At the r2SCAN+rVV10 level, orthorhombic Y₄C₅(010)/orthorhombic TiP₂S₆(110) shows a shortest interatomic distance across the interface of 1.70 Å and a potential step due to the interface dipole of -2.06 eV.
According to r2SCAN+rVV10, tetragonal Ta₅Ge₃(101)/orthorhombic Ag₂O₃(010) (remark: this method failed a lab check: work of separation) has an interface separation energy of 9.22 J/m^2.
According to r2SCAN+rVV10, 3C-Ag(111)/tetragonal Ag₂BaGeS₄(110), lattice match 3 has a shortest interatomic distance across the interface of 2.56 Å and a potential step due to the interface dipole of 0.367 eV.
According to r2SCAN+rVV10, face-centered cubic Al(100)/orthorhombic YF₃(010) (remark: this method failed a lab check: work of separation) has an interface separation energy of 0.223 J/m^2.